Compound & Symmetry & System & Theory & Formation enthalpy [eV atom⁻¹] \\
\hline
half-Heusler MnCoSb & F-43m & - & r2SCAN meta-GGA & -0.14 \\
MgAuSb & F-43m & - & r2SCAN meta-GGA & -0.48 \\
Y2Al3Si & P6/mmm & no spin & r2SCAN meta-GGA & -0.58 \\
MgZrN2 & I41/amd & - & r2SCAN meta-GGA & -1.61 \\